Simulation summary

Within r2SCAN, ZnAl₂SnP₄ (I-4) is found to have a density of 3.49 g/cm³, an energy above competing phases of 2 meV/atom and a cohesive energy of 3.69 eV/atom.

Tl3BiO3 (R3) was studied in r2SCAN, where its density equals 8.62 g/cm³, its energy above competing phases equals 92 meV/atom and its cohesive energy equals 3.22 eV/atom.

LaAl3Sn2O8 (Pn-3m) was studied in r2SCAN, where its density equals 4.41 g/cm³, its energy above competing phases equals 93 meV/atom and its cohesive energy equals 5.92 eV/atom.

Li₅PbBi₅ZnCl₂₄ (I-4) was studied in r2SCAN+rVV10, where its density equals 4.29 g/cm³, its energy above competing phases equals 22 meV/atom and its cohesive energy equals 3.06 eV/atom.

Within r2SCAN, SrYNiH₅ (P2₁/m) is found to have a density of 4.49 g/cm³, an energy above competing phases of 20 meV/atom and a cohesive energy of 3.37 eV/atom.

Within r2SCAN, CoAlSi (Pnma) is found to have a density of 5.27 g/cm³, an energy above competing phases of 225 meV/atom, a cohesive energy of 4.54 eV/atom and a states at Fermi level of 0.31 per eV per atom.

Ti₂Nb₃Co₄CuSi₅ (I-4m2) was studied in r2SCAN, where its density equals 6.19 g/cm³, its energy above competing phases equals 79 meV/atom and its cohesive energy equals 5.59 eV/atom.

TiNb₂O₆ (P321) was studied in r2SCAN, where its density equals 5.42 g/cm³, its energy above competing phases equals 49 meV/atom, its cohesive energy equals 6.77 eV/atom and its states at Fermi level equals 0.40 per eV per atom.

Within r2SCAN, NiMoN₂ (P6₃/mmc) is found to have a density of 8.05 g/cm³, an energy above competing phases of 5 meV/atom, a cohesive energy of 5.29 eV/atom and a states at Fermi level of 0.07 per eV per atom.

Within r2SCAN+rVV10, ZrSe2S (P21/m) is found to have a density of 5.13 g/cm³, an energy above competing phases of -14 meV/atom and a cohesive energy of 4.95 eV/atom.

Within PBEsol, Hf₃NH₂ (R-3m) is found to have a density of 12.87 g/cm³, an energy above competing phases of -1 meV/atom and a states at Fermi level of 0.29 per eV per atom.

LiBe₂GaTe₄ (I-42m) was studied in r2SCAN, where its density equals 4.87 g/cm³, its energy above competing phases equals 34 meV/atom and its cohesive energy equals 3.21 eV/atom.

Within r2SCAN, MnFeB (C2/m) is found to have a density of 7.14 g/cm³, an energy above competing phases of 88 meV/atom, a cohesive energy of 4.92 eV/atom and a states at Fermi level of 0.39 per eV per atom.

Within r2SCAN+rVV10, (C2H6)(CH4)(HCl)2(PBrF2) (P-1) is found to have a density of 1.60 g/cm³, an energy above competing phases of 43 meV/atom and a cohesive energy of 3.48 eV/atom.

epsilon-NiIn (P6/mmm) was studied in r2SCAN, where its density equals 8.47 g/cm³, its cohesive energy equals 3.75 eV/atom and its states at Fermi level equals 0.42 per eV per atom.

Within r2SCAN, HfNbV₃Mo (R3m) is found to have a density of 8.98 g/cm³, a cohesive energy of 5.49 eV/atom and a states at Fermi level of 1.506 per eV per atom.

Within r2SCAN+rVV10, MgTlSb (P4/nmm) is found to have a density of 6.68 g/cm³, an energy above competing phases of 16 meV/atom and a cohesive energy of 2.61 eV/atom.

ordered Hf₀.₅Ti₀.₅N (P6₃/mmc) was studied in PBEsol, where its density equals 10.21 g/cm³, its energy above competing phases equals 51 meV/atom and its states at Fermi level equals 0.29 per eV per atom.

CoNi₂Si₆ (P-3m1) was studied in r2SCAN, where its density equals 5.01 g/cm³, its energy above competing phases equals 6 meV/atom, its cohesive energy equals 5.08 eV/atom and its states at Fermi level equals 0.12 per eV per atom.

Within r2SCAN+rVV10, Sc10O6Se9 (P-1) is found to have a density of 4.68 g/cm³, an energy above competing phases of 75 meV/atom and a cohesive energy of 6.01 eV/atom.

ScTa₂S₆ (C2/m) was studied in r2SCAN+rVV10, where its density equals 5.36 g/cm³, its energy above competing phases equals 22 meV/atom, its cohesive energy equals 5.78 eV/atom and its states at Fermi level equals 0.34 per eV per atom.

HgBS (P-3m1) was studied in r2SCAN+rVV10, where its density equals 7.68 g/cm³, its energy above competing phases equals 32 meV/atom, its cohesive energy equals 3.67 eV/atom and its states at Fermi level equals 0.13 per eV per atom.

RbAg2Au3 (Cmmm) was studied in r2SCAN, where its density equals 11.06 g/cm³, its energy above competing phases equals 38 meV/atom, its cohesive energy equals 2.95 eV/atom and its states at Fermi level equals 0.23 per eV per atom.

Within r2SCAN, LiAg₄ (I4/m) is found to have a density of 8.69 g/cm³, an energy above competing phases of 0 meV/atom, a cohesive energy of 2.71 eV/atom and a states at Fermi level of 0.25 per eV per atom.